Computed values

crystal  space group  system  method  remark  result  lab value
KLi2As  Pmmn, No. 59  point defect Mn_Li, 1 in 32  DFT (PBEsol)  -  substitution energy E_sub 1.97 eV  -
Pt4CuGa(110)  C2/m, No. 12  10.8 Å film  hybrid DFT (HSE06)  -  D(E) averaged from about 0.2 eV below to about 0.2 eV above E_F 0.351 states/eV per atom  -
ZrTiPt2Si2  P-4m2, No. 115  neutral point defect Pt_Ti, 48-atom cell  MGGAC  -  theoretical largest eigenvalue gap in the neighborhood of the Fermi level 0.443 eV; theoretical energy gap between occupied and unoccupied states 0.177 eV  -
Cr2Se2ClI  Pmm2, No. 25  2D slab, 1 layer  MS-B86bl  doubtful  EA 5.59 eV  -
W2Mo13  P-1, No. 2  -  DFT (r2SCAN)  -  unit cell dimension a 5.226 Å; b lattice parameter 7.051 Å; unit-cell edge length c 7.054 Å  -
Ta4Cu3  P6/mmm, No. 191  -  hybrid DFT (HSE06)  -  D(E) averaged from about 0.4 eV below to about 0.4 eV above E_F 0.597 states/eV per atom; G_Hill 87.73 GPa; VRH Young's modulus 228.3 GPa; c11 324.9 GPa; c12 142.3 GPa; c13 102.8 GPa  -
SnSiGe2  P3m1  Bi substituting for Sn (site 1 of 4), 1 in 12  MS1  doubtful  total spin magnetic moment of the cell 0.278 Bohr magnetons; largest on-site spin moment 0.026 Bohr magnetons  -
Mg2CdTe3  Cc, No. 9  point defect Bi_Te (site 1 of 3), 1 in 18  hybrid DFT (HSE06)  -  theoretical largest eigenvalue gap in the neighborhood of the Fermi level 1.197 eV; theoretical energy gap between occupied and unoccupied states 0.656 eV; total spin magnetic moment of the cell 1 Bohr magnetons; largest on-site spin moment 0.329 Bohr magnetons  -
Cs2K2HgSb2(11-20)  R-3m, No. 166  12.2 Å film  DFT-LDA  -  EA 1.78 eV  -
BeTlCl3  C2/m  (110) surface, 20.4 Å film  hybrid DFT (HSE06)  -  ionization potential (IP) 7.68 eV  -
LaFe2Si  R-3m, No. 166  -  r²SCAN+rVV10  -  D(E) averaged from about 0.2 eV below to about 0.2 eV above E_F 0.723 states/eV per atom; average v_F 3.645 10⁵ m/s; spin polarisation near the Fermi level -12.01 %; largest on-site spin moment 2.154 Bohr magnetons  -
Nb3Au2  I4/mmm, No. 139  point defect Bi_Nb (next to 5 Au and 9 Nb), 1 in 15  hybrid DFT (HSE06)  -  substitution energy E_sub 1.46 eV  -
beta1-Cu3Al  Fm-3m  -  DFT (r2SCAN)  -  unit cell dimension a 5.784 Å  a = 5.84 Å (β1, unstable phase, about 300 C)
Ti3Al  I4/mmm, No. 139  point defect Zn_Al, 1 in 9  TM  doubtful: it includes the strain energy of another functional's geometry  substitution energy E_sub 0.55 eV  -
Sc4HfRu  P4/mmm, No. 123  -  hybrid DFT (HSE06)  -  D(E) averaged from about 0.4 eV below to about 0.4 eV above E_F 0.640 states/eV per atom  -
GaAl3N2SbAs  Cm, No. 8  -  DFT (r2SCAN)  -  D(E) averaged from about 0.4 eV below to about 0.4 eV above E_F 0.241 states/eV per atom  -
Y3Cu(110)  P4/mmm, No. 123  4.9 Å film  DFT (PBEsol)  -  surface formation energy 1.01 J m⁻²  -
HfV2SnS8  Pm, No. 6  2D slab, 2 layers  DFT (r2SCAN)  -  work function 6.32 eV  -
NbAu4(110)  I4/m, No. 87  4.5 Å film  MACE-MPA-0 (machine-learned potential)  -  surface formation energy 0.97 J m⁻²  -
MgCdSeTe(010)  Cc, No. 9  13.2 Å film  DFT (PBEsol)  -  surface formation energy 0.34 J m⁻²  -
Au7Cu2  P-62m, No. 189  -  BEEF-vdW  doubtful: it includes the strain energy of another functional's geometry  formation enthalpy 0.04 eV atom⁻¹  -
TaPt(110)  P4/nmm, No. 129  11.8 Å film  DFT (r2SCAN)  -  D(E) averaged from about 0.2 eV below to about 0.2 eV above E_F 0.592 states/eV per atom  -
MgScNO  P4/mmm  neutral N vacancy, 32-atom cell, from the pure elements  DFT (PBEsol)  -  energy of formation 4.19 eV  -
AuGaBrI3  P1  sheet, 2 layers  DFT-LDA  doubtful  ionization potential (IP) 6.55 eV  -
Nb5Al3(101)  I4/mcm, No. 140  4.5 Å film  DFT (PBEsol)  -  surface formation energy 2.17 J m⁻²  -
FeBi2(101)  I4/mcm, No. 140  4.4 Å film  PET-OMat-S (machine-learned potential)  -  surface formation energy 0.42 J m⁻²  -
CaPd3Au2  R-3m  -  SCAN+rVV10  -  theoretical energy band gap 0.00 eV  -
Cs2MoOBr5  I4mm, No. 107  -  DFT (r2SCAN)  -  volume 34.7 A^3/atom  -
YPt2In  -  (010)-oriented film, about 9 Å thick (on the ordered crystal's own axes)  hybrid DFT (HSE06)  -  theoretical energy band gap 0.00 eV  -
Sc2MnRh3(10-10)  P-3m1, No. 164  11.5 Å film  PET-OMat-S (machine-learned potential)  -  surface formation energy 1.76 J m⁻²  -
ZrNb5N6  P-6m2, No. 187  neutral point defect V_Nb (site 3 of 3), 48-atom cell  DFT (r2SCAN)  -  mean outward relaxation of the nearest neighbours around the defect 0.052 Å; maximum host-atom displacement 0.084 Å  -
AlBN2  R3m  (11-20) surface, 8.5 Å film  DFT (r2SCAN)  -  EA 2.20 eV  -